Computed values

compound  space group  case  theory  result
ordered TiBr<sub>2.5</sub>Cl<sub>0.5</sub>  Amm2  on the lattice of Zr2Br5Cl  rVV10  calculated E<sub>gap</sub> 0.00 eV
ordered ZrSe<sub>0.75</sub>S<sub>0.25</sub>  C2  -  PET-OMat-S (machine-learned potential)  ΔE<sub>f</sub> -1.38 eV atom⁻¹